Calculated properties

GeSi2 (space group #194), neutral V_{Ge}, supercell size: 36 atoms; revPBE0; net spin moment of the cell: 2 μB; largest spin moment on one atom: 0.198 μB
Ni6Zn2C (space group #225); HISS; density of states within about 0.4 eV of the Fermi level: 0.145 states/eV per atom
CsAuO (space group #139); HSE06 hybrid DFT; shear modulus (Hill average): 9.33 GPa; Young's modulus (Hill average): 24.78 GPa; elastic constant C11: 41.88 GPa; elastic constant C12: 16.23 GPa; elastic constant C13: 14.74 GPa; elastic constant C33: 41.72 GPa
MgCdSeTe (space group R3m), (11-20) surface, 6.6 Å film; HISS+SOC; electron affinity: 3.24 eV
AuAg (space group #74), (001) surface plane, t_film = 12.1 Å; r2SCAN meta-GGA; surface energy: 1.03 J/m²
ZrTi2Nb2N5 (space group #107), (110) surface plane, t_film = 8.7 Å; r2SCAN+D3(BJ); calculated band gap: 0.00 eV
MnCo4Ga5 (space group #123); MACE-MPA-0 (machine-learned potential); energy of formation: -0.26 eV per atom
Ti5NbIr6 (space group #71), neutral V_{Ti} (next to 8 Ir, 2 Nb and 2 Ti), relative to the pure elements, supercell of 24 atoms; MACE-MPA-0 (machine-learned potential); defect formation energy: 2.70 eV
Co3PtNi3 (space group #176), (0001) surface plane, t_film = 10.2 Å; HSE06 hybrid DFT (remark: doubtful: it includes the strain energy of another functional's geometry); surface energy: 1.33 J/m²
Ta6Mo (space group #139); SevenNet-l3i5 (machine-learned potential); volume: 17.9 Å³ per atom
CrRh2 (space group #141), (001) surface plane, t_film = 11.3 Å; DFT (PBEsol); surface energy: 2.97 J/m²
ordered ZnSe0.75Te0.25 (space group #38), neutral V_{Zn} (next to 3 Se and 1 Te), supercell size: 32 atoms; r2SCAN meta-GGA; mean outward shift of the defect site's first shell of neighbours: -0.121 Å; largest shift of a host atom: 0.267 Å
Ru4IrNi2 (space group #156), Pt_{Ru} (site 5 of 8), 4.17% Pt-doped; r2SCAN+rVV10; density of states within about 0.4 eV of the Fermi level: 1.080 states/eV per atom
RbKZn2P2 (space group #164), (11-20) surface plane, t_film = 4.0 Å; r2SCAN meta-GGA; surface energy: 0.46 J/m²
Cu7P (space group Fm-3m), neutral Cu vacancy (next to 10 Cu and 2 P), 32-atom cell; WC; density of states within about 0.4 eV of the Fermi level: 0.294 states/eV per atom
GaAlS3 (space group #36), two-dimensional structure, 2-layer slab; HSE06+D3; electron affinity: 3.48 eV
Y4Rh3Bi8 (space group #115), neutral Y_{Bi} (site 2 of 4), relative to the pure elements, supercell of 30 atoms; r2SCAN meta-GGA (remark: doubtful); defect formation energy: -0.29 eV
V3CrMoAl (space group #139); r2SCAN meta-GGA; density: 6.661 g/cm³; mean distance to the nearest neighbour: 2.557 Å; lattice constant a: 4.307 Å; lattice constant c: 17.62 Å; mean distance from Cr to its 8 nearest neighbours: 2.577 Å; mean distance from Mo to its 8 nearest neighbours: 2.576 Å
M-type GdTaO4, Au_{Ta}, 1 of 4 replaced; BEEF-vdW (remark: doubtful); calculated widest gap near the Fermi level: 1.413 eV
Mg3Y3AgCuZn (space group #174), neutral Mg_{Y}, relative to the pure elements, supercell of 27 atoms; SG4 (remark: doubtful: it includes the strain energy of another functional's geometry); defect formation energy: 0.68 eV
KNa2CrO4 (space group I-42m), (100) surface, 5.7 Å film; HSE06 hybrid DFT; ionization potential: 5.24 eV
Ti5V3C2N2 (space group Cm), (010) surface, 6.8 Å film; r2SCAN meta-GGA; net moment: 0.35 μB per atom
Cd3SSe2 (space group P63mc), (10-10) surface, 11.0 Å film; DFT (PBEsol); electron affinity: 4.53 eV
Fe2Ni (space group #63); PET-OMat-S (machine-learned potential); lowest optical phonon at the zone centre (negative if imaginary): 150.7 cm⁻¹
SrMg4Ga2 (space group #65), neutral V_{Sr}, supercell size: 42 atoms; r2SCAN meta-GGA; mean outward shift of the defect site's first shell of neighbours: -0.026 Å; largest shift of a host atom: 0.119 Å
CrIr4 (space group #87); MACE-MPA-0 (machine-learned potential); lowest optical phonon at the zone centre (negative if imaginary): 105.2 cm⁻¹
MgCdSSe (space group #31); r2SCAN meta-GGA; calculated band gap: 2.00 eV
AuAg4, (001) film, about 10 Å thick ({100} on the underlying cubic axes); DFT-LDA; work function: 4.60 eV
chalcopyrite AgGaTe2, Co_{Ag}, 1 of 10 replaced; r2SCAN meta-GGA (remark: doubtful: the moment doesn't fit the electron count, so bands are partly filled on this k-mesh); net spin moment of the cell: 2.25 μB; largest spin moment on one atom: 2.065 μB
Ta2V4FeIr (space group #6); r2SCAN meta-GGA; bulk modulus: 240 GPa
Zr6IrSb2 (space group #157); r2SCAN meta-GGA; density of states within about 0.4 eV of the Fermi level: 0.739 states/eV per atom
La8Zn (space group #139), (110) surface plane, t_film = 22.6 Å; HSE06 hybrid DFT; work function: 2.85 eV